Within r²SCAN, BaSr2Sn3O9 [P4/mmm] (+2.4% uniaxial strain along [110]) is found to have a computed E_g^dir of 2.375 eV.